monoclinic Nd4Al2O9; r2SCAN meta-GGA; density 5.68 g/cm³; energy above competing phases 23 meV/atom